DFT results

rhombohedral Sc4InN5 (R-3m), neutral vacant N site (site 3 of 3), 30-atom host supercell by DFT (PBEsol) → mean outward displacement of first-shell atoms from the defect site 0.093 Å, largest atomic shift in the host crystal 0.096 Å